Simulation summary

| compound | case | functional | remark | thermodynamically stable charge state across the entire band gap of Si [e] |
|---|---|---|---|---|
| trivalent silicon center (three Si-Si back bonds) plus added fluorine near the (001) Si/SiO2 boundary | distance from interface 2 into the Si: 0.8 Å | r²SCAN | one site in one model; shallow levels aren't counted; a lower structure may be missing | 0.00 |